At the PBE+D3(BJ) level, monoclinic AlAsGa4P3Sb in Cm, monoclinic (remark: doubtful: it includes the strain energy of another functional's geometry) shows a formation energy of -0.3 eV/atom.

According to r²SCAN+rVV10, Al substituting for Si in ThRh2Si2 in I4/mmm (1 in 10) has a substitution energy of 0.5 eV.